{"compound": "β-Si3N4(0001) with 6.0 NH2 and 6.0 NH per nm²", "system": "band of the symmetric C-H stretch of CH3 bonded to C (6 modes per cell) at the reacting site after the step N-H* + Mo(NtBu)2(NMe2)2 → N-Mo(NtBu)2(NMe2)* + HNMe2, 1.5 nm² cell", "method": "PBEsol", "remark": "not checked against measurements; the product may have lower forms", "infrared intensity (per cell, field normal to the surface) [km/mol]": 33}
{"compound": "ZnSnO3 with an amorphous structure", "system": "reaction Zn-O + H2O → Zn-OH + H-O of one molecule with one Zn-O bond, at one 2.06 Å bond picked as typical, with the attacked Zn bonded to 5 O, and the leaving O to 2 Sn and 2 Zn at angles of 104°, 109° and 110° to the bond, with the molecule beside it, before it reacts", "method": "r2SCAN+rVV10", "remark": "a learned potential made the glass; other bonds change too", "distance from the attacked Zn to the leaving O [Å]": 2.04, "distance from the attacked Zn to the molecule's O [Å]": 2.10, "distance from the molecule's O to the transferred H [Å]": 0.99, "distance from the leaving O to the transferred H [Å]": 3.27}
{"compound": "reaction Hf(NH3)Cp2Cl* → Hf(NH2)Cp2Cl* + H* on Hf/N-terminated HfN(100)", "method": "optB88-vdW//rev-vdW-DF2", "remark": "the same calculation in rev-vdW-DF2 missed its lab check", "activation barrier from the adsorbed reactant [eV]": 0.84}
{"compound": "bare (111) surface of cubic bixbyite In2O3", "system": "surface O atom (bonded to 2 In, and to Ti of the adsorbate; 0.1 Å below the adsorbate-free surface's top heavy atom) beside reacted TiCl4 (split into Cl3Ti (on In and O) and Cl (on In)), coverage 0.56 per nm²", "method": "r2SCAN ΔSCF on r2SCAN+rVV10 geometries", "remark": "its lab check passed, but had no case like this; other products may be lower", "core-level O 1s binding energy (from the vacuum level of the adsorbate-free surface, calibrated to one measured line) [eV]": 535.57, "core-level O 1s binding-energy shift (relative to the substrate's own line) [eV]": 0.63, "initial-state part of the O 1s shift (relative to the substrate's own line) [eV]": 0.61, "final-state (screening) part of the O 1s shift (relative to the substrate's own line) [eV]": 0.02}
{"compound": "atomic H adsorbed on Si-terminated PtSi(011) (axes b < a < c) precovered with 5.1 CH3 per nm²", "system": "1.58 nm² cell", "method": "r2SCAN+rVV10//rev-vdW-DF2", "remark": "the same calculation in rev-vdW-DF2 missed its lab check on clean surfaces", "formation energy (against H2(g)) [eV]": -0.01, "change in adsorption energy from the clean surface (positive if weaker) [eV]": 0.81}
{"compound": "F-terminated Si(100)-(2×1) (one F per dimer atom)", "system": "surface F atom (bonded to Si of the adsorbate; 0.2 Å above the adsorbate-free surface's top heavy atom) beside reacted Si(OEt)4 (split into C6H15FO3Si (with F from the slab, with no bond to the surface) and C2H5O (on Si)), coverage 0.85 per nm²", "method": "HSE06 ΔSCF on r2SCAN+rVV10 geometries", "remark": "its lab check passed, but had no case like this; other products may be lower", "core-level F 1s binding energy (from the vacuum level of the adsorbate-free surface, calibrated to one measured line) [eV]": 691.63}
{"compound": "β-ZrF4(-111) slab", "system": "reaction Zr* + 4 F* + 4 H2(g) → Zr vacancy + ZrH4(g) + 4 HF(g) at a top Zr atom (originally bonded to 6 F), 1.80 nm² cell", "method": "RPBE//r2SCAN+rVV10", "remark": "r2SCAN+rVV10 missed its lab check on which materials etch", "overall reaction energy per atom removed [eV]": 9.64}
{"compound": "amorphous In-Ga-O with In:Ga = 1:5", "system": "Ga atom (neighbours O at 1.86, 1.87, 1.93, 1.95 and 2.17 Å; nearest metal Ga at 2.86 Å; 4.17 Å from the defect) at an O vacancy with one H 2.1 Å away (charge 0; as H on metal; the missing O was bonded to 3 Ga; the metals nearest to the vacant site are Ga at 1.7 Å, Ga at 2.2 Å, Ga at 2.4 Å, Ga at 3.2 Å and Ga at 3.4 Å)", "method": "LAK on r2SCAN geometries", "remark": "not checked against measurements; a learned potential made the glass; the isotropic part lacks core polarization; this form is never the stable one in HSE06", "isotropic ⁶⁹Ga hyperfine coupling [MHz]": 36.6, "principal ⁶⁹Ga hyperfine value (smallest in size) [MHz]": 34.9, "principal ⁶⁹Ga hyperfine value (middle in size) [MHz]": 35.5, "principal ⁶⁹Ga hyperfine value (largest in size) [MHz]": 39.4}